[MACE-MPA-0 (machine-learned potential)] CoAuAg4Sn6 [P-3m1]: lowest zone-centre optic mode frequency (negative when imaginary) = 29.38 cm-1
[PET-OMAD-S (machine-learned potential)] Mg₆TiO₈ [#225], [001] axis strained uniaxially by -1%: lowest zone-centre optic mode frequency (negative when imaginary) = 192.9 cm-1